DFT results

clean Ru(0001) vs. methylated amorphous SiO2 as a proxy for SiOCH, with Si-CH3 and OH densities of 2.8 and 1.4 nm⁻², initial uptake of bis(ethylcyclopentadienyl)ruthenium after the inhibitor trimethoxy(propyl)silane (100 Pa; a full layer wherever it stays), precursor at 10 Pa / transition-state theory on optB88-vdW//r²SCAN+rVV10 (no better than guessing on published processes) (remark: r2SCAN+rVV10 missed its lab check on sticking probabilities; first steps on ideal surfaces, not a film's selectivity; one patch of a glass that a learned potential made; the limits are for a further step that takes 1 s or no time; the slab may have a lower form; this approach missed its lab check on selectivity; uptake on Ru(0001) is rough; uptake on SiOCH may be too high) / lower limit of log10 of the uptake-rate ratio Ru(0001)/SiOCH at 150 °C: -2.9 / upper end of the range of log10(rate on Ru(0001) / rate on SiOCH) for uptake at 150 °C: 0.8